First-principles data

According to PBE+rVV10L, GaIn2AlP3As (Cm, monoclinic) (remark: doubtful: it includes the strain energy of another functional's geometry) has a ΔH_mix relative to In3GaP3As (Cm) and Al3GaP3As (Cm) of -0.569 meV/atom.